First-principles data

Mg3BeC2 (Pn-3m) by SG4 (remark: doubtful: the cell and its end members may not have kept one structure) -> energy of mixing from Mg2C and Be2C in the Fm-3m structure 243.6 meV/atom